Co at the Σ7 symmetric tilt grain boundary of bcc W with boundary plane (321) and tilt axis [-111], substituting for W 3.0 Å from the boundary plane, one solute atom per 0.94 nm²
functional: r2SCAN
remark: this method missed its lab check
E_seg vs. substitutional solute in bulk W (E_seg < 0: segregation favored): -0.22 eV

Al3Hf (I4/mmm), point defect V_Al, the 2b Al site, D022 structure
functional: PBEsol + defect scattering theory
remark: not checked against measurements
Δρ0,avg/c in the dilute limit: 15.6 μΩ cm per at.%

the gas-phase reaction CoCp(CO)(NH3) → CoCp(NH3) + CO
functional: ωB97M(2)//PBE0-D3(BJ)
remark: this method missed its lab check; a ground state's spin is unsure
bond strength as the dissociation enthalpy at T = 298 K: 128.6 kJ/mol

Ge(100)-(2×1) with two H per dimer, one on each dimer atom, reaction Ge-H* + Ge2H6 → Ge-GeH2(GeH3)* + H2, 1.28 nm² cell, gas at 10 Pa
functional: transition-state theory on optB88-vdW//r2SCAN+rVV10
remark: r2SCAN+rVV10 missed its lab check on sticking probabilities; a lower path may exist
base-10 logarithm of the per-site net rate in s⁻¹ at 150 °C, assuming no competing reactions: -12.1
base-10 logarithm of the per-site net rate in s⁻¹ at 250 °C, assuming no competing reactions: -9.7
base-10 logarithm of the per-site net rate in s⁻¹ at 350 °C, assuming no competing reactions: -8.1
base-10 logarithm of the per-site net rate in s⁻¹ at 450 °C, assuming no competing reactions: -6.8

a-InGaZnO (In:Ga:Zn = 10:1:1), nearest metal to an H on metal at an O vacancy holding two H (charge 0)
functional: LAK ΔSCF on r2SCAN geometries
remark: not checked against measurements; a learned potential made the glass
average In 3d chemical shift at 7 indium sites from the mean indium binding energy in the defect-free film: 0.01 eV
In 3d BE shift vs. the defect-free film's In mean (lowest of 7 In sites): -0.28 eV
highest In 3d core-level shift among 7 In sites, relative to the mean In 3d binding energy of the defect-free film: 0.33 eV
In 3d XPS BE shift variability between sites where the probed atom is In (1 SD, n = 7): 0.25 eV

gaseous SiH3(iPr), name: isopropylsilane
functional: binary-encounter-Bethe (BEB) theory on Hartree-Fock orbitals with an ωB97M-V threshold
remark: not checked against measurements
total electron impact ionisation cross-section at 12 eV: 0.227 Å²
total electron impact ionisation cross-section at 15 eV: 1.34 Å²
total electron impact ionisation cross-section at 20 eV: 4.23 Å²
total electron impact ionisation cross-section at 30 eV: 8.49 Å²
total electron impact ionisation cross-section at 50 eV: 11.8 Å²
total electron impact ionisation cross-section at 70 eV: 12.4 Å²

CuAu-type InGaAs2, point defect Co_Ga, an ordered alloy, in its lowest form at each charge
functional: r2SCAN
remark: not checked against measurements
lowest eigenvalue of the elastic dipole tensor in charge state -1, with the Fermi level at the VBM (positive for lattice expansion): -2.8 eV
elastic dipole P_mid (intermediate eigenvalue, positive for outward expansion of the crystal), charge -1, EF = VBM: -2.8 eV
largest elastic dipole eigenvalue at charge -1, Fermi energy at the valence-band maximum (positive if the lattice expands): -0.9 eV

amorphous SiO2 surface with an OH density of 4.1 nm⁻², reaction O-Si(nPr)(OMe)2* + H2O → O-Si(nPr)(OH)(OMe)* + MeOH (co-reactant's ligand exchange; following O-H* + Si(nPr)(OMe)3 → O-Si(nPr)(OMe)2* + MeOH; the grafted Si is bonded to one O of the surface), 1.45 nm² cell
functional: transition-state theory on rev-vdW-DF2//r2SCAN+rVV10
remark: r2SCAN+rVV10 missed its lab check on barriers; one patch of a glass that a learned potential made
log10 of the rate constant in s⁻¹ from the adsorbed state at 300 °C: 3.7
log10 of the rate constant in s⁻¹ from the adsorbed state at 400 °C: 4.8

baddeleyite (zirconia), nearest-neighbor Si_Zr–O_i pair, in its lowest form at each charge
functional: DD-r2SCAN
remark: not checked against measurements
relaxation volume for q = +1, EF at the VBM: -0.1 Å³
relaxation volume in charge state +1 with the Fermi level at the conduction band minimum: 0.2 Å³

wurtzite GaN (P63mc), B on Ga's site, charge 0, C3v symmetry, atom: the defect's B, with 4 N as neighbours
functional: r2SCAN
ωE (stiffest axis, all other atoms clamped): 628 cm⁻¹
ν̃_E (intermediate-stiffness axis, all other atoms fixed): 618 cm⁻¹
single-atom vibrational frequency in the softest direction with all other atoms frozen: 610 cm⁻¹

a stack of MoSe2, WSe2 and MoSe2 (bottom to top) in AbA BaB AbA stacking, sites lettered from the bottom, anions in capitals, strained to a common lattice
functional: rev-vdW-DF2
remark: not checked against measurements
Δz between the facing atomic planes of layers 1 and 2 (bottom layer = 1): 3.170 Å
Δz between the facing atomic planes of layers 2 and 3 (bottom layer = 1): 3.170 Å

AuAl (P21/m), point defect V_Al, cell with β = 92°
functional: RPBE
remark: the same calculation in r2SCAN missed its lab check on diffusion in compounds
effective E_f of the defect in stoichiometric material at 300 °C: 0.67 eV

O_i in a-In-Ga-Zn-O (In:Ga:Zn = 3:2:1), at a site where it rests at charge 0 as a peroxide ion, with O bonded to In at 2.35 Å, In at 2.38 Å, In at 2.44 Å, and O bonded to In at 2.13 Å, In at 2.17 Å, In at 2.43 Å
functional: r2SCAN
remark: a learned potential made the glass; not checked against measurements, and a related check on crystals missed; the RPA puts such levels lower in energy; one site in one model
(0/-2) CTL below the CBM: 0.81 eV

GaAs (F-43m), interstitial Na at the antiphase boundary on (110), after sliding sideways from the ideal structure, charge +1
functional: r2SCAN (VASP)
sodium Bader net charge at the most energetically favourable site within the fault: 0.8 e
distance from Na to its nearest Ga neighbour at the most energetically favourable site in the fault: 2.617 Å
net atomic charge of Na from Bader analysis, far from the fault: 0.8 e
minimum Na–Ga distance far from the fault plane: 2.644 Å

the gas-phase dissociative ionization e⁻ + Ge(O)Me → GeO + CH3⁺ + 2 e⁻
functional: PBE0-D3(BJ)//ωB97X-D3(BJ)
remark: not checked against measurements
thermochemical threshold Eth(0 K): 10.69 eV

gaseous InBr3(NHMe2)
functional: PBE0-D3(BJ)
d(In-Br), centre to ligand: 2.476 Å
d(In-N), centre to ligand: 2.281 Å
intrinsic atomic orbital (IAO) charge of the central In atom: 0.77 e
net Bader charge on the In center: 1.49 e